Computed values

Task: estimate the PBEsol result for W4CoAl3 (Cm) (in the unit cell of Ti4CoAl3).
Answer: magnetic moment per atom 0.09 μB per atom

Q: What does HSE06 give for Fe3CoMn2 (C2/m) (-1.6% isotropic strain within the (001) plane) (remark: doubtful: the run may have ended in a false, metastable or unconverged electronic or spin state)?
A: The magnetic moment per atom is 1.86 μB per atom.

Q: What does AM05 give for CoCu3 (Pm-3m) (↑↑↓↓ spin order)?
A: The magnetic moment per atom is 0.00 μB per atom.

Task: estimate the SCAN+rVV10 result for RbCuMnTe2 (I-4m2) (+2.4% uniaxial strain along [001], other dimensions held).
Answer: magnetic moment per atom 1.00 μB per atom

Q: What does r2SCAN give for SrRuTeO6 (P312) (-0.75% isotropic strain within the (0001) plane)?
A: The magnetic moment per atom is 0.22 μB per atom.

Q: What does r2SCAN give for Fe3Se3S (R-3m)?
A: The magnetic moment per atom is 1.37 μB per atom.

Q: What does r2SCAN+SOC give for FeGeAl (I4mm)?
A: The magnetic moment per atom is 0.33 μB per atom.

Q: What does PBEsol give for Cr6FeNi5 (Immm)?
A: The magnetic moment per atom is 1.29 μB per atom.

Task: estimate the MS-PBEl result for Re7Fe (Fm-3m) (in the unit cell of Mn7Fe).
Answer: magnetic moment per atom 0.00 μB per atom

Q: What does AM05 give for Ta2CrMn3 (R-3m) (120° magnetic order)?
A: The magnetic moment per atom is 0.00 μB per atom.

Q: What does PBEsol give for TiMoTaO6 (P-31c)?
A: The magnetic moment per atom is 0.33 μB per atom.

Task: estimate the r2SCAN result for HfFeIr2 (P4/mmm) (remark: doubtful: it relaxed to a cell whose proportions differ from the given one's by over 8%).
Answer: magnetic moment per atom 0.92 μB per atom